Computed values

r²SCAN run on N vacancy with 2 H atoms added near the interface between Al2SiO5 and GaN(0001), distance from interface 1 1.5 Å, within GaN, (0001) Ga-face in contact with Al2SiO5 (remark: one site in one model; a metastable level in HSE06; includes a wider rearrangement of the stack; its depth differs with its charge; the same calculation in HSE06 missed its lab check) finished: thermodynamic charge transition level ε(+2/+1) referenced to the GaN valence band maximum = 0.56 eV
HISS run on F on N's site with added H near the interface of Al2O3 on GaN(0001), distance from interface 1 0.4 Å, within GaN, (0001) Ga-face in contact with Al2O3 (remark: one site in one model; one charge is only metastable; includes a wider rearrangement of the stack; the same calculation in HSE06 missed its lab check) finished: thermodynamic charge transition level ε(+1/0) referenced to the GaN valence band maximum = 4.11 eV